Within r2SCAN, Si substituting for As (site 1 of 3) in CaPtAs (I41md) (16.7% Si) is found to have a DOS within ~0.4 eV of E_F of 0.395 states/eV per atom.